DFT results

tetragonal Nb2Co2SiGe (P-4m2), -2.4% [001] uniaxial strain
functional: PBEsol
mean atomic volume: 14.5 A^3/atom

Au5NiP (P4/mmm)
functional: PET-OMat-S (machine-learned potential)
mean atomic volume: 17.3 A^3/atom